First-principles data

Crystal, Theory, Largest Zr-F bond length inside the adsorbate [Å]
Zr(CH3CH(CH2)CH3)F3 adsorbed on Al-terminated D023-ZrAl3(110), rev-vdW-DF2, 2.15